First-principles data

Calculations on Al2GaInN4 in Pm, monoclinic with r2SCAN meta-GGA yield a harmonic mean of the directional hole effective masses of 0.617 mₑ.
Calculations on Sn2ZnMgO6 in R3, rhombohedral (biaxial ε∥ = +0.75%, (0001) plane) with DFT (PBE) yield a harmonic mean of the directional hole effective masses of 2.099 mₑ.